Simulation summary

- Fe3GaC (space group Pm-3m), spin polarisation off: DFT (PBEsol) (remark: doubtful: it includes the strain energy of another functional's geometry) energy relative to the ferromagnetically initialized state 42.02 meV per Fe atom
- YGa3 (space group Pm-3m), at the lattice parameters of ScGa3: DFT (PBEsol) (remark: without LO-TO splitting) highest-frequency Γ mode without LO–TO splitting 256 cm⁻¹
- Fe8Co5Ni3 (space group P2/m), under biaxial strain of +0.8% in the (001) plane: MACE-MPA-0 (machine-learned potential) (remark: doubtful: it relaxed to a cell whose proportions differ from the given one's by over 8%) strain energy 1.122 meV/atom, average of the two in-plane principal stresses (tension taken as positive) 1.932 GPa
- dreyerite (bismuth vanadium tetraoxide), uniaxial strain ε = -1.2% along [110]: DFT (LDA) orientationally averaged effective hole mass (harmonic average) 0.739 m_0, strain energy 0.167 meV/atom, stress along the uniaxial loading direction (positive for tension) -0.313 GPa
- Zn7SSe6 (space group Imm2): PET-OMAD-S (machine-learned potential) (remark: without LO-TO splitting) highest-frequency Γ mode without LO–TO splitting 308 cm⁻¹
- YbZnS2 (space group R-3m), at p = 4 GPa: PET-OMat-S (machine-learned potential) (remark: doubtful: it relaxed to a cell whose proportions differ from the given one's by over 8%) volume per atom 18.2 Å³/atom
- AlAg2Ni (space group Pmm2), at p = 12 GPa: DFT (PBEsol) a-axis length 2.761 Å, lattice parameter b 4.225 Å, c-axis lattice parameter 4.627 Å, density 9.274 g/cm³, nearest-neighbor distance averaged over all atoms 2.595 Å, average distance from the Al site to its 12 nearest neighbors 2.666 Å
- paraelectric LiNbO3 (space group R-3c), at 10 GPa: HSE06@PBE calculated band gap E_g 4.66 eV; vs experiment: LiNbO3 (R3c) at ambient pressure: band gap = 3.9 eV